First-principles data

[LAK] Li-Pd-Cd-In compound Li4PdCdIn2 (space group R3m, No. 160), neutral cadmium on the lithium site (site 2 of 4), calculated in a cell of 32 atoms: density of states N(E) averaged over approximately E_F ± 0.4 eV = 0.310 states/eV per atom